Computed values

Cd2WMoO8 (P2, monoclinic), +1.2% uniaxial strain along [001]; HSE06; computed energy gap: 3.87 eV
Hf6TiC7 (R-3m, rhombohedral); SevenNet-0 (machine-learned potential); C44: 174.7 GPa; Poisson's ratio (Voigt–Reuss–Hill average): 0.254; longitudinal acoustic velocity (polycrystalline average): 6.201 km s⁻¹; transverse wave speed cT in a polycrystalline solid: 3.561 km s⁻¹; Debye temperature derived from elastic moduli: 510.8 K
H2InCrO4 (Pm, monoclinic); MACE-MPA-0 (machine-learned potential); bulk modulus B0: 135 GPa
BaO (baria) (P63/mmc, hexagonal); PBE; volume: 25.2 Å^3/atom